| compound | space group | system | functional | remark | result |
|---|---|---|---|---|---|
| Al(CH3)3 adsorbed on Al/Ir-terminated IrAl(110) precovered with 7.8 Cl per nm² | - | 1.02 nm² cell | RPBE//rev-vdW-DF2 | the same calculation in rev-vdW-DF2 missed its lab check on clean surfaces; the layer rearranges into a higher form than its reference, and a lower one may exist; it may split as it lands | energy of adsorption (negative = exothermic) 0.37 eV |
| HfZrO4 (hafnium zirconate) | #7 | F-N pair (F_O–N_O), polar orthorhombic phase, Hf and Zr in alternate (001) planes, charge +1, spin 1/2, on the O site with 1 Hf and 2 Zr at a mean 2.11 Å and the O site with 2 Hf and 1 Zr at a mean 2.11 Å, about C1 symmetry, nucleus: Zr with 6 O at 2.03 to 2.30 Å and 1 N at 2.22 Å, 2.22 Å from the atom with the most spin | DD-PBE0 on HSE06 geometries | this charge is never the stable one | Voronoi spin population of the atom -0.006 electrons |